| formula | symmetry | method | remark | energy of mixing from SrTiO3 and SrHfO3 in the I4/mcm structure [meV/atom] |
|---|---|---|---|---|
| Sr2HfTiO6 | I4/m | SevenNet-0 (machine-learned potential) | doubtful: the cell and its end members may not have kept one structure | 8.221 |